- MnF₂ (manganese difluoride) (No. 60): r2SCAN+U (on a learned potential's structures, which DFT didn't relax again where its forces were small, with any size correction from that potential's own relaxations) V_F hopping barrier E_mig for the easiest percolating pathway 0.39 eV